Simulation summary

According to r2SCAN ΔSCF on r2SCAN+rVV10 geometries, a surface O atom (bonded to Si, and to In of the adsorbate; accepting an H bond from O; 0.4 Å below the adsorbate-free surface's top heavy atom) beside the adsorbed product of the step O-InMe2* + NH3 → O-InMe(NH2)* + CH4 (earlier: InMe3 binds at O-H and loses Me as CH4) on OH-terminated α-cristobalite SiO2(101) bearing 4.9 single Si–OH groups per square nanometer (at a coverage of 0.61/nm²) (remark: its lab check passed, but had no case like this; the product may have lower forms) has an O 1s binding energy (referenced to the vacuum level of the adsorbate-free surface, calibrated to one measured line) of 536.55 eV, an O 1s chemical shift referenced to the substrate's own O 1s line of -1.42 eV, an initial-state term of ΔEB(O 1s) relative to the substrate line of -0.78 eV and a final-state (screening) contribution to the O 1s binding energy shift from the substrate line of -0.64 eV.